Calculated properties

otherwise H-terminated Si(110), reaction H2Se(g) → SeH* + H* (dissociative adsorption) at two bonded surface atoms (bare Si and bare Si), 1.25 nm² surface cell
functional: HSE06-D3(BJ)//r²SCAN+rVV10 with a ωB97M-V cluster correction
remark: r2SCAN+rVV10 missed its lab check on barriers
activation barrier from the adsorbed state: 0.17 eV
TS energy vs. separated reactants: -0.70 eV
ΔE‡_rev: 2.24 eV

low-cristobalite SiO2(101) with 4.9 single silanol groups per square nanometre, reaction O-Hf(NEtMe)3* + iPrOH → O-Hf(NEtMe)2(OiPr)* + HNEtMe (co-reactant's ligand exchange; following O-H* + Hf(NEtMe)4 → O-Hf(NEtMe)3* + HNEtMe; the grafted Hf is bonded to one O and one OH of the surface), 1.63 nm² surface cell
functional: ωB97M-V//r²SCAN+rVV10
remark: r2SCAN+rVV10 missed its lab check on barriers; the saddle covers only part of the step
activation barrier from the adsorbed state: 0.33 eV
TS energy vs. separated reactants: -0.65 eV
energy barrier of the reverse surface reaction, from adsorbed products: 0.47 eV
overall kinetic barrier for reaction and desorption (largest cumulative climb between any state and a later one): 0.70 eV